DFT results

Calculations on interstitial H near the interface of orthorhombic HfO2(100) on amorphous SiO2 (0.8 Å into the amorphous SiO2 from interface 2, bonded to 1 O at charge +1, bonded to 2 Hf at charge -1) with HSE06 (remark: one site in one model; one charge is only metastable; the H stays a proton, with its electrons on the stack's own atoms; this method missed its lab check) yield a vertical level above valence band of orthorhombic HfO2 (charge 0 to +1) of 4.47 eV, an ionic relaxation energy in charge state +1 after a vertical transition from charge state 0 of 1.83 eV and a mass-weighted atomic displacement on charge capture or emission, ΔQ (+1/0) of 4.0 amu^½ Å.